r2SCAN predicts that CaLa8Ru4 [C2/m] has a minimum lanthanum–ruthenium bond distance d_min of 2.73 Å and a minimum calcium–lanthanum bond distance d_min of 3.86 Å.

r2SCAN gives Zr2AgAl2 [P4/mbm] an interband ε2 averaged over 800–2500 nm of 30.

r2SCAN predicts that Cs2NiFe(CN)6 [Fm-3m] has a magnetisation μ0M of 0.088 T.

r2SCAN predicts that Ti2FePt9 [P4/mmm] has a heat of formation of -0.73 eV atom⁻¹.

r2SCAN gives TaVSi2As2 [P4mm] a modulus of elasticity in shear of 114 GPa, an E-modulus of 277 GPa, a Poisson's ratio ν of 0.22, a D_calc of 7.98 g/cm^3, an incompressibility K of 162 GPa and an A^U of 0.16.

r2SCAN gives La2Au4GaSn3 [P-4m2] a La 5d PDOS at EF (states/eV/La atom) of 0.57, a La 4f PDOS at EF (states/eV/La atom) of 0.12, an Au 5d PDOS at EF (states/eV/Au atom) of 0.088, a Ga 4s PDOS at EF (states/eV/Ga atom) of 0.12, a Ga 4p PDOS at EF (states/eV/Ga atom) of 0.29 and a Sn 5s PDOS at EF (states/eV/Sn atom) of 0.041.

r2SCAN gives AgMgPO4 [I-4] a modulus of elasticity in shear of 19.3 GPa, an E-modulus of 53.2 GPa, a Poisson's ratio ν of 0.38, a D_calc of 3.75 g/cm^3, an incompressibility K of 74.4 GPa and an A^U of 0.31.

r2SCAN predicts that Sc4NS3 [Cmmm] has an average net Bader charge per Sc atom of 1.67 e, an average net Bader charge per N atom of -2.05 e and an average net Bader charge per S atom of -1.54 e.